With r2SCAN+rVV10, we obtain for a surface Ir atom (bonded to 9 Ir, and to N of the adsorbate; 1.0 Å below the adsorbate-free surface's top heavy atom; one of 2 alike) beside intact adsorbed Hf(NMe2)4 on p(2×2)-O/Ir(111) (0.25 ML, fcc hollow) (surface concentration Γ = 0.98 nm⁻²) a shortest Ir–Ir bond of 2.68 Å, a longest Ir-Ir bond distance of 2.85 Å and an Ir(surface)-N(adsorbate) bond distance of 2.18 Å.